Computed values

Formula & Symmetry & System & Method & Remark & Density of electronic states g(E) within roughly 0.4 eV on either side of the Fermi level [states/eV per atom] \\
\hline
TiSnPt2Se8 (titanium tin platinum selenide) & P-1, No. 2 & - & r2SCAN+rVV10 & - & 0.224 \\
gamma titanium monoaluminide & - & As at the Al position, with 4.17% arsenic & HSE12 & - & 0.482 \\
Sr2ZnGa4Ge3 (strontium zinc gallium germanide) & P-4m2, No. 115 & neutral Ge vacancy defect (4-fold site), supercell of 40 atoms & DFT-HSE06 & - & 0.246 \\
TaMoS3Se & R3m & neutral Se-on-S antisite (site 2 of 3), 24-atom cell & DFT-r2SCAN & doubtful: the cells may differ in a second way, such as a distortion that only some of them made, so their differences needn't come from the stated change & 0.325 \\